First-principles data

We ran HSE06 on W at an interstitial site in GaN (total magnetic moment 1 μB for q = +1 and 0 μB for q = 0) (remark: the same atoms are lower as another defect; such barriers missed their lab check, and real ones can be far lower) and found that its height of the crossing point above the initial-state minimum in the configuration coordinate diagram, electron capture at q = +1 is 0.00 eV, its Marcus electron-capture barrier, q = +1 is 0.00 eV and its Marcus barrier for hole capture in charge state 0 is 2.31 eV.
When the reaction AlCpI2* → AlI2* + (Cp)* on Al-terminated θ-CuAl2(001) is calculated with r2SCAN+rVV10//rev-vdW-DF2 (remark: the same calculation in rev-vdW-DF2 missed its lab check), the TS energy vs. gas-phase reactant is -1.45 eV.